Simulation summary

Compound, System, Functional, Remark, Result
amorphous SiOₓ with x = 1.75 (modelled as Si40O70), "one NH3 molecule, at one cell's bottleneck, in a ring of 8 Si and 8 O atoms, centred 2.12 Å from the nearest atom of the undisturbed glass, closest contact H to O 2.26 Å, at the transition state", r²SCAN+rVV10, the glass is a bond-switching model, atoms-in-molecules (AIM) net molecular charge 0.03 e; length of the molecule's longest bond 1.016 Å; maximum displacement d_max of any glass atom 0.59 Å; strain energy E_strain of the host glass 0.63 eV
BPSG with an atomic ratio B:P:Si = 3:2:14 (modeled as Si28B6P4O75), "one NO molecule, at one cell's bottleneck, in a ring of 7 Si, 1 B, 1 P and 9 O atoms, centred 2.21 Å from the nearest atom of the undisturbed glass, closest contact N to B 2.52 Å, at the transition state", r²SCAN+rVV10, the glass is a bond-switching model; the search can miss sites where the gas takes an electron or reacts, atoms-in-molecules (AIM) net molecular charge -0.01 e; on-molecule spin as a fraction of the free-molecule spin (S/S_free) 0.96; bond distance within the molecule 1.164 Å; maximum displacement d_max of any glass atom 0.44 Å; strain energy E_strain of the host glass 0.27 eV
SnO2 with an amorphous structure, "one H2 molecule, at one cell's bottleneck, in a ring of 4 Sn and 4 O atoms, centred 1.82 Å from the nearest atom of the undisturbed glass, closest contact H to O 1.87 Å, at the transition state", r²SCAN+rVV10, "a learned potential made the glass; bonds of the glass change; for the intact gas, which may also react with the glass", atoms-in-molecules (AIM) net molecular charge -0.02 e; bond distance within the molecule 0.746 Å; maximum displacement d_max of any glass atom 0.87 Å; strain energy E_strain of the host glass 0.57 eV; residual network strain energy once the penetrant is removed 0.14 eV
Hf2Si2O5N2 with an amorphous structure, "one N2 molecule, static, min.-energy site, 1 cell, d(center–nearest atom) = 2.39 Å in pristine glass, min. contact d(N···Hf) = 2.45 Å", r²SCAN+rVV10, a learned potential made the glass, atoms-in-molecules (AIM) net molecular charge -0.08 e; bond distance within the molecule 1.113 Å; maximum displacement d_max of any glass atom 0.28 Å; strain energy E_strain of the host glass 0.22 eV
amorphous GeSe2, "one triplet O2 molecule, at one cell's bottleneck, centred 2.06 Å from the nearest atom of the undisturbed glass, closest contact O to Se 2.94 Å, at the transition state", r²SCAN+rVV10, a learned potential made the glass; the search can miss sites where the gas takes an electron or reacts, atoms-in-molecules (AIM) net molecular charge -0.10 e; on-molecule spin as a fraction of the free-molecule spin (S/S_free) 0.96; bond distance within the molecule 1.230 Å; maximum displacement d_max of any glass atom 1.02 Å; strain energy E_strain of the host glass 0.41 eV
borosilicate glass with four B to 15 Si (modelled as Si30B8O72), "one N2 molecule, at one cell's bottleneck, in a ring of 6 Si, 2 B and 8 O atoms, centred 1.99 Å from the nearest atom of the undisturbed glass, closest contact N to O 2.64 Å, at the transition state", r²SCAN+rVV10, the glass is a bond-switching model, atoms-in-molecules (AIM) net molecular charge -0.01 e; bond distance within the molecule 1.112 Å; maximum displacement d_max of any glass atom 0.69 Å; strain energy E_strain of the host glass 0.46 eV
"SiOCN (amorphous, 11 at% H, model formula Si40O40N18C10H14)", "one CO molecule, at one cell's bottleneck, in a ring of 8 Si, 2 C, 1 N and 5 O atoms, centred 1.94 Å from the nearest atom of the undisturbed glass, closest contact C to H 2.32 Å, at the transition state", r²SCAN+rVV10, "the glass is a bond-switching model; for the intact gas, which may also react with the glass", atoms-in-molecules (AIM) net molecular charge -0.07 e; bond distance within the molecule 1.143 Å; maximum displacement d_max of any glass atom 1.38 Å; strain energy E_strain of the host glass 0.47 eV
GeO2 with an amorphous structure, "one NH3 molecule, static, min.-energy site, 1 cell, d(center–nearest atom) = 2.35 Å in pristine glass, min. contact d(N···Ge) = 2.09 Å", r²SCAN+rVV10, a learned potential made the glass, atoms-in-molecules (AIM) net molecular charge 0.18 e; length of the molecule's longest bond 1.025 Å; maximum displacement d_max of any glass atom 0.37 Å; strain energy E_strain of the host glass 0.91 eV
As2Se3 with an amorphous structure, "one NO molecule, static, min.-energy site, 1 cell, d(center–nearest atom) = 2.8 Å in pristine glass, min. contact d(N···Se) = 2.75 Å", r²SCAN+rVV10, a learned potential made the glass; the search can miss sites where the gas takes an electron or reacts, atoms-in-molecules (AIM) net molecular charge -0.18 e; on-molecule spin as a fraction of the free-molecule spin (S/S_free) 0.90; bond distance within the molecule 1.175 Å; maximum displacement d_max of any glass atom 0.68 Å; strain energy E_strain of the host glass 0.08 eV
amorphous Zr2Al2O7, "one triplet O2 molecule, at one cell's bottleneck, in a ring of 3 Al, 3 Zr and 6 O atoms, centred 0.66 Å from the nearest atom of the undisturbed glass, closest contact O to Zr 2.18 Å, at the transition state", r²SCAN+rVV10, "a learned potential made the glass; bonds of the glass change; the search can miss sites where the gas takes an electron or reacts; for the intact gas, which may also react with the glass", atoms-in-molecules (AIM) net molecular charge -0.29 e; on-molecule spin as a fraction of the free-molecule spin (S/S_free) 0.84; bond distance within the molecule 1.273 Å; maximum displacement d_max of any glass atom 2.19 Å; strain energy E_strain of the host glass 2.19 eV; residual network strain energy once the penetrant is removed 0.82 eV
organosilicate glass (SiCOH) with CH2 as a quarter of its bridges (modelled as Si32C16O48H32), "one HF molecule, at one cell's bottleneck, in a ring of 8 Si, 2 C and 6 O atoms, centred 2.17 Å from the nearest atom of the undisturbed glass, closest contact H to O 1.57 Å, at the transition state", r²SCAN+rVV10, the glass is a bond-switching model, atoms-in-molecules (AIM) net molecular charge -0.06 e; bond distance within the molecule 0.959 Å; maximum displacement d_max of any glass atom 0.44 Å; strain energy E_strain of the host glass 0.22 eV
standard-density a-SiO2 network prepared by the bond-switch technique, "one HCl molecule, at one cell's bottleneck, in a ring of 9 Si and 9 O atoms, centred 1.92 Å from the nearest atom of the undisturbed glass, closest contact H to O 2.20 Å, at the transition state", r²SCAN+rVV10, the glass is a bond-switching model, atoms-in-molecules (AIM) net molecular charge 0.02 e; bond distance within the molecule 1.276 Å; maximum displacement d_max of any glass atom 0.71 Å; strain energy E_strain of the host glass 0.82 eV
TiSi2O6 with an amorphous structure, "one CO2 molecule, at one cell's bottleneck, in a ring of 7 Si and 7 O atoms, centred 1.74 Å from the nearest atom of the undisturbed glass, closest contact C to O 2.56 Å, at the transition state", r²SCAN+rVV10, "a learned potential made the glass; for the intact gas, which may also react with the glass", atoms-in-molecules (AIM) net molecular charge -0.05 e; length of the molecule's longest bond 1.171 Å; maximum displacement d_max of any glass atom 1.04 Å; strain energy E_strain of the host glass 0.42 eV
amorphous SiO2 containing one OH for every six silicon atoms (simulated as Si36O75H6), "one NO molecule, at one cell's bottleneck, in a ring of 7 Si and 7 O atoms, centred 2.02 Å from the nearest atom of the undisturbed glass, closest contact O to H 2.38 Å, at the transition state", r²SCAN+rVV10, "the glass is a bond-switching model; the search can miss sites where the gas takes an electron or reacts; the top is approximate, as no saddle converged", atoms-in-molecules (AIM) net molecular charge -0.03 e; on-molecule spin as a fraction of the free-molecule spin (S/S_free) 0.96; bond distance within the molecule 1.163 Å; maximum displacement d_max of any glass atom 0.90 Å; strain energy E_strain of the host glass 0.40 eV